HSE06 hybrid DFT run on wurtzite AlN [P63mc], Y on Al's site next to a vacancy of N, charge 0, spin 1/2, about Cs symmetry, nucleus: Al with 3 N at 1.86 to 1.93 Å, 2.98 Å from the atom with the most spin, mean of 2 alike (remark: the isotropic part lacks core polarization) finished: ²⁷Al isotropic hyperfine coupling constant = 29.0 MHz, ²⁷Al anisotropic hyperfine constant b (A∥ = a + 2b) = 6.22 MHz
PBEsol on HSE06 geometries run on α-aluminum(III) oxide, Mg_Al–C_Al center, charge +3, spin 3/2, about C1 symmetry, nucleus: Al with 6 O at 1.83 to 2.02 Å, 2.02 Å from the atom with the most spin (remark: the ground state is unsure; the isotropic part lacks core polarization) finished: ²⁷Al isotropic hyperfine coupling constant = -10.2 MHz, ²⁷Al anisotropic hyperfine constant b (A∥ = a + 2b) = -0.10 MHz